Computed values

| Compound | Space group | Case | Method | Remark | Result |
|---|---|---|---|---|---|
| cobalt metal | P6₃/mmc, hexagonal | suspended (0001)-oriented film, 3.96 nm in thickness,, 20-layer slab at 300 K, current in the [112̄0] direction | PBEsol | not checked against measurements | ballistic-limit G/W 57.4 G₀/nm; conductance per unit cross-section in the ballistic limit 1.12 ×10¹⁵ S/m²; ballistic conductance per area normalized to the bulk value 1.01; σ/σ_bulk (same constant τ) 0.997; G↑/(G↑ + G↓) in the ballistic limit (↑ = majority spin) 44 % |
| reaction Ni(iPr-amd)2* → Ni(iPr-amd)* + iPr-amd* on Ni/Si-terminated NiSi(111) precovered with 1.3 N(CH3)2 per nm² | - | 1.54 nm² cell, iPr-amd: N,N'-diisopropylacetamidinate | harmonic transition-state theory on RPBE//rev-vdW-DF2 | the layer rearranges into a higher form than its reference, and a lower one may exist; the surface itself rearranges; DFT didn't follow the whole path; may be too fast, as any rise to the separated fragments isn't counted; the reactant is unbound in this method, so this means little | log10(kf/s⁻¹) at 200 °C 5.8; log10(kf/s⁻¹) at 300 °C 6.9; log10(kf/s⁻¹) at 400 °C 7.7 |
| α-cristobalite SiO2(101) with 4.9 single silanols per nm² | - | etch step (*O)2SiCl2 + HCl(g) + H2O(g) → (*O)SiCl3 + *OH + H2O(g) (HCl breaking the Si-O back bond, with H2O as the proton's relay; once the site has reacted with 1 HCl), 1.63 nm² cell | r2SCAN+rVV10 | - | HOMO level of the slab before the etch step (E_vac = 0) -8.18 eV; E_LUMO (slab, before reaction, vs. vacuum) -1.59 eV; highest occupied eigenvalue of the reacted slab, referenced to the vacuum level, with no gas-phase products present -7.93 eV; slab LUMO energy vs. vacuum after reaction, with any gas-phase product removed -1.59 eV |
| 4H-SiC | P63mc | N on C's site next to S on C's site, 4H polytype, charge 0, spin 1/2, on the hexagonal site of C and the quasi-cubic site of C, about Cs symmetry, nucleus: Si with 3 C at 1.84 Å and 1 S at 2.33 Å, with the most spin | PBEsol on HSE06 geometries | probably depends on the cell's size | spin density integrated over the atom's Voronoi cell 0.179 electrons |
| bimolecular oxidative-addition reaction between NiCl₂(g) and CH₃OH(g) producing NiH(CH₃O)Cl₂(g) | - | - | CCSD(T)//ωB97X-D3(BJ) | the same calculation in ωB97M-V missed its lab check on transition metals' reaction enthalpies; a species has a lower, rearranged form; a species is a high-lying triplet, not what would really form | ΔH of reaction at 298 K 205.5 kJ mol⁻¹ |
| gas-phase ligand exchange Ru(Me-amd)2(CO)2 + AlCl3 → Ru(Me-amd)Cl(CO)2 + Al(Me-amd)Cl2 | - | Me-amd: N,N'-dimethylacetamidinate | transition-state theory with Eckart tunneling on PW6B95-D3(BJ)//ωB97X-D3(BJ) | not checked against measurements; in ωB97M-V at 300 °C it's limited by collisions, so only an upper bound; overstated, as the saddle lies below the reactants; the pair may be trapped as a complex | log10 rate constant (cm3 molecule-1 s-1, 100 °C, high-P limit) -9.6; log10 rate constant (cm3 molecule-1 s-1, 200 °C, high-P limit) -9.6; log10 rate constant (cm3 molecule-1 s-1, 300 °C, high-P limit) -9.6; log10 rate constant (cm3 molecule-1 s-1, 400 °C, high-P limit) -9.5 |
| HCOOH(a) → HCO(a) + OH(a) on Mo(110) precovered with 3.6 × 10¹⁴ PF₃/cm² | - | cell cross-section 1.12 nm^2 | rev-vdW-DF2 | this method missed its lab check on clean surfaces' barriers | energy barrier for the surface reaction from the adsorbed initial state 0.28 eV; reverse barrier referenced to the products adsorbed separately 1.81 eV; difference in gas-referenced transition-state energy between the covered and clean surfaces (covered − clean) -0.12 eV |
| monoclinic hafnium(IV) oxide | P2₁/c, monoclinic | Mg–Sc complex (MgHf–ScHf), charge 0, spin 1/2, about C1 symmetry, nucleus: O with 2 Hf at 2.01 to 2.09 Å and 1 Sc at 2.10 Å, 2.56 Å from the atom with the most spin | HSE06 | - | ¹⁷O principal hyperfine coupling constant (smallest in magnitude) -2.20 MHz; intermediate-magnitude principal value of the ¹⁷O hyperfine tensor -2.35 MHz; largest-magnitude principal value of the ¹⁷O hyperfine tensor -28.3 MHz; core-polarization contribution to the ¹⁷O isotropic hyperfine coupling constant 7.15 MHz |
| aqueous [Zr(C6H4NO2)(OH)(H2O)5]²⁺ | - | dodecahedral, singlet, ligand bound by 1 carboxyl O and 1 ring N; ligand, in any protonation state: picolinate | B3LYP-D4/C-PCM with 12 explicit outer waters | - | mean zirconium–carboxyl oxygen bond length 2.162 Å; average Zr–N(ring) bond length 2.425 Å; ⟨r(Zr–OOH)⟩ 2.004 Å; average Zr–Ow bond distance 2.283 Å; hydrogen-bond number NHB (donor: solute, acceptor: outer waters) 9; number of solute–outer water hydrogen bonds with the solute as acceptor 4 |
| Rh(C2H4)2(acac) adsorbed on Rh(211) precovered with 11.2 H per nm² | - | 1.78 nm² cell, acac: acetylacetonate | rev-vdW-DF2 | - | longest C-O bond length in the adsorbate 1.36 Å |
| m-zirconium(IV) oxide | - | Ca–Cl complex (CaZr–ClO), charge 0, spin 1/2, on the O site with 3 Zr at a mean 2.09 Å, about C1 symmetry, nucleus: O with 2 Zr at 2.13 to 2.22 Å, 1 Ca at 2.31 Å, 1 Cl at 2.43 Å and 1 O at 2.44 Å, with the most spin | DD-PBE0 on HSE06 geometries | this charge is never the stable one | Fermi contact hyperfine coupling a_iso of ¹⁷O -40.9 MHz; ¹⁷O dipolar hyperfine coupling T (A∥ = a_iso + 2T) -114 MHz; eQV_zz/h at the ¹⁷O nucleus -12.5 MHz; spin density integrated over the atom's Voronoi cell 0.728 electrons |
| H/Ru(0001) (1 ML, fcc hollow) | - | C atom (in a molecule with no bond to the surface; bonded to N and 2 C; C-N 1.38 Å, C-C 1.40 to 1.41 Å) of intact adsorbed benzotriazole, θ = 0.99 nm⁻² | r2SCAN on r2SCAN+rVV10 geometries | - | Q_Bader of C (ground state) 0.45 e |
| the aqueous cleavage of the Mo-O bond of MoO2(OH)-OMoO2OH (a cluster model of MoO3) by F⁻ | - | 4 further explicit waters, etchant at 1 mol/L, a path on which the metal first binds the new group | ωB97M-V/SMD//B3LYP-D4 | this method missed its lab check; the metal has fewer neighbors than in many solids, so may react far more easily than its film; the metal may hold too few waters; ωB97M-V's barriers on metals are below measured ones; forms with a further bridge, which can be much lower, were left out | Gibbs energy of activation at 25 °C taken as the largest increase from the reactants or any preceding minimum 41.3 kJ mol⁻¹; common logarithm of the transition-state theory (TST) rate per bond per second in 1 molar etchant at 25 °C 5.5 |
| rutile (titanium(IV) oxide) | - | Ag-on-Ti substitution (AgTi), charge -2, spin 1/2, about C2h symmetry, nucleus: Ti with 6 O at 1.87 to 2.05 Å, 3.49 Å from the atom with the most spin, mean of 2 alike | HSE06 | hardly checked against measurements for such a metal | principal titanium-47 hyperfine parameter closest to zero -0.04 MHz; ⁴⁷Ti principal hyperfine coupling constant (intermediate in magnitude) 0.57 MHz; principal value of A(⁴⁷Ti) with the largest magnitude -0.91 MHz; core contribution to A_iso(⁴⁷Ti) 0.61 MHz |
| the aqueous cleavage of the Ge-Si bond of GeH2(SiH3)-SiH3 (a cluster model of SiGe) by OH⁻ | - | 6 further explicit waters, etchant at 1 mol/L, direct path with no adduct | B3LYP-D4/C-PCM | this method missed its lab check; ωB97M-V's barriers for Ge and SiGe are far above those from measured etch rates | Gibbs free energy rise ΔG (25 °C, between the two barrier-defining points of ωB97M-V) 124.9 kJ mol⁻¹ |
| a-InGaZnO (In:Ga:Zn = 1:4:1) | - | metal atom (of those within 4 Å) whose 1s level changes most at an O vacancy (charge +2) | HSE06 on r2SCAN geometries | such values missed their lab check; a learned potential made the glass; most sites include a lasting rearrangement of the glass | highest gallium-71 quadrupolar coupling magnitude C_Q across 21 sites where the atom is gallium 64.6 MHz; standard deviation (1σ) of the magnitude of the ⁷¹Ga quadrupolar coupling constant C_Q over 21 sites where that atom is Ga 14.6 MHz; ⁷¹Ga mean absolute C_Q over 16 sites bonded to 4 O 25.5 MHz; ⁷¹Ga mean absolute C_Q over 4 sites bonded to 5 O 16.4 MHz |